TaSnS₄ (space group P2/m) by optB86b-vdW (remark: doubtful: it includes the strain energy of another functional's geometry) -> formation energy -0.8 eV per atom
Au₂CuSn₃ (space group P6₃/mmc) by PET-MAD-S 1.6 (machine-learned potential) -> compression modulus 81 GPa
VCoSi (space group Amm2), -1.5% biaxial strain parallel to (001) by PBEsol -> average DOS within approximately ±0.4 eV of the Fermi level 0.976 states/eV per atom, total energy per atom referenced to zero strain 7.852 meV/atom, mean biaxial stress (tension positive) -7.538 GPa
CoV₂Se₄ (space group C2/m), +2% uniaxial deformation along [100] by PBEsol -> average DOS within approximately ±0.2 eV of the Fermi level 0.783 states/eV per atom, total energy per atom referenced to zero strain 3.283 meV/atom, uniaxial stress (tension positive) 3.131 GPa
La₂LuAl₃O₉ (space group Cmmm), at a pressure of 1.5 GPa by PET-OMat-S+D3(BJ) (machine-learned potential) -> mean atomic volume 10 Å3/atom
SnGeO₄ (space group Cmmm), -1% biaxial strain parallel to (001) by PBE -> mean atomic volume 11 Å3/atom
B2 AuZn by PBE -> formation energy -0.2 eV per atom; vs experiment: formation enthalpy = -46.1 kJ/mol (298 K)
zinc metastannate (space group R32), at a pressure of 2.5 GPa by LDA+U -> m_e* 0.21 mₑ
FeCoNi6 (space group P4/mmm) by PBE -> average DOS within approximately ±0.2 eV of the Fermi level 1.256 states/eV per atom, spin polarization ratio near the Fermi energy -75.60 %, highest spin moment of any atom 2.817 μ_B
GaAl₃As₄ (space group P3̄m1), -2.4% biaxial strain parallel to (112̄0) by PBEsol -> average DOS within approximately ±0.2 eV of the Fermi level 0.283 states/eV per atom, total energy per atom referenced to zero strain 8.808 meV/atom, mean biaxial stress (tension positive) -3.303 GPa
Ti₃Bi (space group P6₃/mmc) by PBEsol (remark: doubtful: differences from other cells or methods may come from unequal k-meshes, smearings or other settings; without LO-TO splitting) -> maximum zone-center phonon frequency (no LO-TO splitting) 253 1/cm
PdFeCoNi (space group Pmm2) by MACE-MPA-0 (machine-learned potential) -> lowest zone-centre optic mode frequency (negative when imaginary) 115.9 1/cm